## Li2GeF6 in P42/mnm, Pt substituting for Li, 1 in 8
DD-RSH-CAM results
calculated widest gap near the Fermi level: 6.345 eV
calculated gap between filled and empty levels: 6.345 eV
net spin moment of the cell: 1 μB
largest spin moment on one atom: 0.801 μB

## MgNi3B (magnesium nickel boride) in No. 221, neutral boron monovacancy, simulation box of 35 atoms
r²SCAN results
mean outward shift of the defect site's first shell of neighbours: -0.142 Å
largest shift of a host atom: 0.168 Å

## HfZn2SiO6 in No. 146
PBEsol results
remark: doubtful: two programs disagree under PBEsol
hole mass (harmonic mean over directions): 2.883 m_e

## AlIn2PSb2 in No. 119, lead-for-aluminum substitution, 1-in-5 replacement
HSE06 results
remark: doubtful
calculated widest gap near the Fermi level: 0.381 eV

## KNbO3 (potassium niobium oxide) in No. 6, bismuth-for-niobium substitution, 1-in-6 replacement
PBEsol0 results
remark: doubtful: the cell isn't fully relaxed
calculated widest gap near the Fermi level: 3.947 eV
calculated gap between filled and empty levels: 3.947 eV

## ZnWO4 in P2/c, Si substituting for Zn, 1 in 4
MS0 results
net spin moment of the cell: 2 μB
largest spin moment on one atom: 0.678 μB

## Rh3Cu7 intermetallic in No. 12
r2SCAN+SOC results
remark: doubtful: it includes the strain energy of another functional's geometry
energy of formation: 0.05 eV/atom

## Ba2HgSb2 (barium mercury antimonide) in No. 36, (1 0 0) surface, 9.7-Å-thick slab
HSE06 results
mean distance to the nearest neighbour: 3.035 Å
distance between the film's outermost nuclei: 8.254 Å
shortest distance between two atoms: 2.718 Å

## L21 InAu2Th, (1 1 0) surface, 10.0-Å-thick slab
r2SCAN+SOC results
remark: doubtful
density of states within about 0.2 eV of the Fermi level: 0.549 states/eV per atom

## MnFePtNi3 in P4mm, (110) surface, 3.7 Å film
HSEsol results
remark: doubtful: it includes the strain energy of another functional's geometry
surface energy: 1.95 J/m2

## Ti4Ag2Al9Fe intermetallic in No. 65, middle dopant–dopant configuration
r²SCAN results
shortest distance between the two Fe atoms: 3.983 Å

## SnS in Amm2, N substituting for S (4-fold site), 1 in 12
r²SCAN results
density of states within about 0.4 eV of the Fermi level: 0.170 states/eV per atom

## Ba2AgIn3Sn4 intermetallic in No. 115, neutral silver-on-indium antisite (5-fold site), simulation box of 30 atoms
optB88-vdW results
density of states within about 0.4 eV of the Fermi level: 0.380 states/eV per atom

## LaYMg2Cd4 intermetallic in No. 123
SevenNet-0 (machine-learned potential) results
energy of formation: -0.33 eV/atom

## SrVCoP2 (strontium vanadium cobalt phosphide) in No. 119, manganese-for-cobalt substitution, 1-in-5 replacement
r2SCAN+rVV10 results
density of states within about 0.4 eV of the Fermi level: 0.594 states/eV per atom
spin polarisation near the Fermi level: -6.21 %
net spin moment of the cell: 12.96 μB
largest spin moment on one atom: 3.204 μB

## Cs2BaCd2Se4 (cesium barium cadmium selenide) in No. 12
DSH results
calculated widest gap near the Fermi level: 3.109 eV
calculated gap between filled and empty levels: 3.109 eV